formula	space group	case	functional	remark	result
tetragonal titanium aluminide	P4/mmm	interstitial bromine diffusion, in the fastest direction, along [001]	RPBE + harmonic transition-state theory on rescaled r2SCAN geometries and vibrations	not checked against measurements; run without spin, though r2SCAN would give the crystal moments; most of the impurity would be trapped at vacancies, so a measured diffusivity would be lower	log₁₀[D(100 °C)/(m² s⁻¹)] -27.5; log₁₀[D(400 °C)/(m² s⁻¹)] -17.9; log₁₀[D(800 °C)/(m² s⁻¹)] -13.4; effective activation energy of diffusivity, −kB d(ln D)/d(1/T), at 400 °C 1.61 eV; common logarithm of the diffusion frequency factor D₀ in m²/s at 400 °C -5.9
orthorhombic zirconium disilicide	Cmcm	interstitial helium diffusion, in the fastest direction, along [001]	PBEsol + harmonic transition-state theory on rescaled r2SCAN geometries and vibrations	not checked against measurements; most of the impurity would be trapped at vacancies, so a measured diffusivity would be lower; reaching this path from the most stable site may cost more	log₁₀[D(100 °C)/(m² s⁻¹)] -23.1; log₁₀[D(400 °C)/(m² s⁻¹)] -15.6; log₁₀[D(800 °C)/(m² s⁻¹)] -11.9; effective activation energy of diffusivity, −kB d(ln D)/d(1/T), at 400 °C 1.27 eV; common logarithm of the diffusion frequency factor D₀ in m²/s at 400 °C -6.0
cubic niobium(IV) carbide	Fm-3m	interstitial fluorine diffusion, at rest F takes a site of C and pushes that atom out	r2SCAN + harmonic transition-state theory	not checked against measurements; one saddle of the network is mostly a move of host atoms, with an assumed prefactor; most of the impurity would be trapped at vacancies, so a measured diffusivity would be lower	log₁₀[D(100 °C)/(m² s⁻¹)] -36.8; log₁₀[D(400 °C)/(m² s⁻¹)] -24.1; log₁₀[D(800 °C)/(m² s⁻¹)] -18.3; effective activation energy of diffusivity, −kB d(ln D)/d(1/T), at 400 °C 2.09 eV; common logarithm of the diffusion frequency factor D₀ in m²/s at 400 °C -8.5
hexagonal tantalum disilicide	P6_222	interstitial carbon diffusion, in the fastest direction, along [001]	r2SCAN + harmonic transition-state theory	not checked against measurements; most of the impurity would be trapped at vacancies, so a measured diffusivity would be lower	log₁₀[D(100 °C)/(m² s⁻¹)] -16.7; log₁₀[D(400 °C)/(m² s⁻¹)] -11.9; log₁₀[D(800 °C)/(m² s⁻¹)] -9.6; effective activation energy of diffusivity, −kB d(ln D)/d(1/T), at 400 °C 0.80 eV; common logarithm of the diffusion frequency factor D₀ in m²/s at 400 °C -5.8
additional O atom in a-Ta50N32O18	-	mean over cells, no tunneling	r2SCAN + harmonic transition-state theory	not checked against measurements; the glass itself settled at a site, which makes this unsure; a most stable site has a host atom moved to another place, and a lower one may have been missed; the chain of hops may not join up in DFT; exchange with the host's own atoms wasn't searched, and may be easier; for H in metallic glasses such barriers are mostly above the measured ones; a learned potential made the glass; may be off by several orders of magnitude	common logarithm of the diffusion coefficient D (m² s⁻¹) at 25 °C -48.2; common logarithm of the diffusion coefficient D (m² s⁻¹) at 100 °C -39.8
hexagonal titanium	P6_3/mmc	interstitial nitrogen diffusion, in the slowest direction, along [001]	r2SCAN+rVV10 + harmonic transition-state theory on rescaled r2SCAN geometries and vibrations	the same calculation in r2SCAN missed its lab check on diffusivities	log₁₀[D(100 °C)/(m² s⁻¹)] -39.7; log₁₀[D(400 °C)/(m² s⁻¹)] -24.6; log₁₀[D(800 °C)/(m² s⁻¹)] -17.6; effective activation energy of diffusivity, −kB d(ln D)/d(1/T), at 400 °C 2.51 eV; common logarithm of the diffusion frequency factor D₀ in m²/s at 400 °C -5.9
tetragonal niobium trialuminide	I4/mmm	interstitial sulfur diffusion, in the fastest direction, nearly isotropic	r2SCAN+rVV10 + harmonic transition-state theory on rescaled r2SCAN geometries and vibrations	not checked against measurements; most of the impurity would be trapped at vacancies, so a measured diffusivity would be lower; reaching this path from the most stable site may cost more	log₁₀[D(100 °C)/(m² s⁻¹)] -20.2; log₁₀[D(400 °C)/(m² s⁻¹)] -13.9; log₁₀[D(800 °C)/(m² s⁻¹)] -10.8; effective activation energy of diffusivity, −kB d(ln D)/d(1/T), at 400 °C 1.07 eV; common logarithm of the diffusion frequency factor D₀ in m²/s at 400 °C -5.8
ZrB2	P6/mmm	Cl migration by the interstitial mechanism, in the slowest direction, within the (001) plane	RPBE + harmonic transition-state theory on rescaled r2SCAN geometries and vibrations	not checked against measurements; most of the impurity would be trapped at vacancies, so a measured diffusivity would be lower	log₁₀[D(100 °C)/(m² s⁻¹)] -21.2; log₁₀[D(400 °C)/(m² s⁻¹)] -14.9; log₁₀[D(800 °C)/(m² s⁻¹)] -11.9; effective activation energy of diffusivity, −kB d(ln D)/d(1/T), at 400 °C 1.05 eV; common logarithm of the diffusion frequency factor D₀ in m²/s at 400 °C -7.0